DFT results

HSE06+D3 run on PbBi2O4 (space group R-3m) finished: enthalpy of formation = -0.98 eV per atom
DFT-r2SCAN run on Ti4TaN4 (space group I4/m) finished: photon-energy span of the hyperbolic band = 0.00 eV, CIELAB chroma = 6, CIE 1976 lightness (L*) = 85, redness (a*) = -1, b* color value (+ yellow, − blue) = 6, minimum ħω_p over polarizations = 2.83 eV
DFT-HSE06 run on CaZr2O2N2 (space group Cmc21) finished: maximum phonon frequency ω_max at Γ (HSE06, no NAC) = 702 cm^-1, integrated molar absorption coefficient of the strongest IR line at the HSE06 level = 3628 km/mol per formula unit, summed intensity of all IR-active modes per unit volume with the HSE06 hybrid functional = 125.26 km/mol per Å³, HSE06-calculated ratio of the strongest infrared line's strength to the summed strength of all lines = 32 %, strongest IR-active phonon frequency from the HSE06 hybrid functional = 263 cm^-1
DFT-r2SCAN run on Nb4N5 (space group I4/m) finished: ρ = 7.24 g/cm^3, E_hull (compound itself excluded from the hull) = 26 meV/atom, atomization energy per atom = 6.74 eV per atom, density of states at the Fermi energy = 0.20 per eV per atom
DFT-HSE06 run on CaPt2SnO6 (space group P2/m), temperature: 300 finished: c-axis κ_l at T = 300 K obtained by solving the BTE at the HSE06 level = 27.92 W m⁻¹ K⁻¹
r²SCAN+U run on TiTaO4 (space group P-421m) finished: maximum local magnetic moment = 0.69 μB, saturation magnetisation μ_0M_s = 0.00 T, energy of the lowest non-ferromagnetic order relative to the ferromagnetic state = -3 meV per magnetic atom
r²SCAN+rVV10 run on AlTiN2 (space group P4/nmm) finished: volume = 8.9 Å3/atom
r²SCAN+U run on Cu2AsO4 (space group P-1) finished: ρ = 5.00 g/cm^3, E_hull (compound itself excluded from the hull) = 27 meV/atom